Calculations on pyridine adsorbed on amorphous Ta2O5 with 4.7 OH per nm² (coverage 0.79 per nm², intact) with r2SCAN+rVV10 (remark: distant slab atoms move, so it may depend on the cell's size; one small patch, and a learned potential made the glass; the surface is metastable, as it has a lower form) yield a shortest bond length between an N atom of the adsorbate and an Ta atom of the surface of 2.33 Å.